First-principles data

ordered Sr0.5Ca0.5HfO3 in Fm-3m (on the lattice of SrCaTi2O6) was studied in AM05, where its direction-averaged hole mass m_h (harmonic mean) equals 0.525 m₀. Within DFT-PBE, HfSiO4 in Ima2 (+1% uniaxial strain along [100]) (remark: doubtful) is found to have a direction-averaged hole mass m_h (harmonic mean) of 2.362 m₀.